First-principles data

According to GGA-PBEsol, BiIn6Ba2Sb (No. 38) has a formation energy of -0.36 eV atom⁻¹.

At the DFT-LDA level, SnCoCuAu (No. 156) shows a formation energy of 0.14 eV atom⁻¹.

According to GGA-PBEsol, Al2GaBP4 (No. 25) has a formation energy of -0.36 eV atom⁻¹.

At the r2SCAN meta-GGA level, CoRh3Sn8 (P422) shows a formation energy of -0.24 eV atom⁻¹.

According to HSE06 hybrid DFT, LaLuS2 (R3m) (remark: doubtful: it includes the strain energy of another functional's geometry) has a formation energy of -2.16 eV atom⁻¹.

At the DFT-LDA level, Ru3Ir (P-6m2) shows a formation energy of -0.03 eV atom⁻¹.

According to SCAN+rVV10, Lu3MgO (No. 221) has a formation energy of -1.26 eV atom⁻¹.

At the DFT-LDA level, VTiSi (No. 129) shows a formation energy of -0.72 eV atom⁻¹.

At the RPA@r2SCAN level, V2Si (I4/mcm) shows a formation energy of -0.43 eV atom⁻¹.

According to PBEsol+SOC, MgIn2Se4 (magnesium indium selenide) (No. 82) (remark: doubtful: it includes the strain energy of another functional's geometry) has a formation energy of -0.70 eV atom⁻¹.

According to DFT-LDA, Sn2STe3 (No. 8) (remark: doubtful: it relaxed to a cell whose proportions differ from the given one's by over 8%) has a formation energy of -0.07 eV atom⁻¹.

According to GGA-PBEsol, Ca2SrS3 (No. 164) has a formation energy of -2.19 eV atom⁻¹.

According to GGA-PBEsol, Ta2Ge (No. 139) has a formation energy of -0.21 eV atom⁻¹.

According to rev-vdW-DF2, NbMo3 (Fm-3m) has a formation energy of -0.09 eV atom⁻¹.

At the HSE06 hybrid DFT level, HfYNO2 (No. 24) shows a formation energy of -3.01 eV atom⁻¹.

According to r2SCAN+SOC, In4CuP4Se (No. 160) (remark: doubtful: it includes the strain energy of another functional's geometry) has a formation energy of -0.32 eV atom⁻¹.

According to SevenNet-l3i5 (machine-learned potential), Ga4V2Sc (No. 139) has a formation energy of -0.41 eV atom⁻¹.

According to r2SCAN meta-GGA, Mg2CdZnSe3S (Cm) has a formation energy of -1.16 eV atom⁻¹.

At the r2SCAN meta-GGA level, Ca4AsSe2Cl (No. 139) shows a formation energy of -2.14 eV atom⁻¹.

At the GGA-PBEsol level, GaAgCaSe2S (No. 1) shows a formation energy of -0.93 eV atom⁻¹.

According to HSE06+D3(BJ), SOI2 (P21/m) has a formation energy of -0.48 eV atom⁻¹.

According to r2SCAN+D4, MgSbSe2Br (No. 12) (remark: doubtful: it includes the strain energy of another functional's geometry) has a formation energy of -1.02 eV atom⁻¹.

According to optB86b-vdW, PtCa2O4 (No. 55) has a formation energy of -2.24 eV atom⁻¹.

According to r2SCAN+SOC, ZnPd2MgBa (No. 119) has a formation energy of -0.55 eV atom⁻¹.

At the BLYP level, WYBaNaO6 (No. 216) (remark: doubtful: it includes the strain energy of another functional's geometry) shows a formation energy of -2.80 eV atom⁻¹.

According to r2SCAN meta-GGA, RhMnTiGe (No. 216) has a formation energy of -0.54 eV atom⁻¹.

At the LAK level, Sr2CdP2 (Cmc21) (remark: doubtful: it includes the strain energy of another functional's geometry) shows a formation energy of -1.04 eV atom⁻¹.

According to r2SCAN+rVV10, Zr4HfS10 (No. 12) has a formation energy of -1.88 eV atom⁻¹.

At the DFT-LDA level, ZnKNaS2 (No. 156) (remark: doubtful: it includes the strain energy of another functional's geometry) shows a formation energy of -0.70 eV atom⁻¹.

At the GGA-PBEsol level, GaAuSe2O8 (No. 12) shows a formation energy of -0.73 eV atom⁻¹.

According to GGA-PBEsol, Cu3K2CsAs2 (No. 166) has a formation energy of -0.28 eV atom⁻¹.

At the HSE06 hybrid DFT level, Be2HgZnS4 (P3m1) shows a formation energy of -0.78 eV atom⁻¹.